Calculated properties

| Formula | Case | Theory | Remark | Result |
|---|---|---|---|---|
| bare Mo(110) | reaction MoO2Cl2 → MoO2Cl* + Cl* at a full inhibitor layer of hexanethiol (bound by HexSH → C6H13* + S* + ½ H2; 2.6 per nm²), 1.54 nm² cell | rev-vdW-DF2//r2SCAN+rVV10 | not checked against measurements; the inhibitors move aside, over an unknown barrier | reaction energy (from the separated reactants to the adsorbed products) -2.30 eV |
| reaction SiFCH3* → CH3* + SiF* on Si-terminated PtSi(011) (axes b < a < c) | - | RPBE//rev-vdW-DF2 | not checked against measurements | reaction energy (each species adsorbed separately) -0.30 eV |
| bare W(110) slab | reaction Mo(PhEt)2 → C16H19Mo* + H* (by C-H scission; Mo(PhEt)2 = bis(ethylbenzene)molybdenum) at a full inhibitor layer of trimethoxy(propyl)silane (bound by Si(nPr)(OMe)3 → SiC5H13O2* + CH2O* + ½ H2; 2.0 per nm²), less one molecule per cell,, 1.48 nm² cell | r2SCAN+rVV10 | not checked against measurements; the reference layer relaxed to a lower form | reaction energy (from the separated reactants to the adsorbed products) -2.40 eV |
| CHCC* dissociation to CH* + C2* on Al3Ti(110)-Al | - | r2SCAN+rVV10//rev-vdW-DF2 | not checked against measurements | reaction energy (each species adsorbed separately) 0.78 eV |
| elementary step SiHF* → SiH* + F* on the Ni-terminated (100) surface of δ-Ni2Si (axes b < a < c) | - | RPBE//rev-vdW-DF2 | not checked against measurements | reaction energy (each species adsorbed separately) 0.59 eV |
| bare Ru(0001) slab | reaction Ru(tmm)(CO)3 → C7H5O3Ru* + H* (by C-H scission; Ru(tmm)(CO)3 = tricarbonyl(trimethylenemethane)ruthenium) at a full inhibitor layer of butanal (bound by butanal → C4H7O* + ½ H2; 3.8 per nm²), less one molecule per cell,, 1.57 nm² cell | r2SCAN+rVV10 | not checked against measurements; the inhibitors move aside, over an unknown barrier | reaction energy (from the separated reactants to the adsorbed products) -1.01 eV |
| amorphous SiO2 surface bearing 4.1 OH groups per nm² | reaction BuNH2 → C4H10N* + H* (by N-H scission, opening one of the surface's Si-O bonds; BuNH2 = butylamine), 1.45 nm² cell | ωB97M-V//r2SCAN+rVV10 | not checked against measurements; one patch of a glass that a learned potential made; the slab has a lower form | reaction energy (from the separated reactants to the adsorbed products) -0.67 eV |
| cyclo[CCHCH(O)CHCHCH]* → cyclo[CCCH(O)CHCHCH]* + H* on Rh(211) | - | RPBE//rev-vdW-DF2 | not checked against measurements | reaction energy (each species adsorbed separately) -0.24 eV |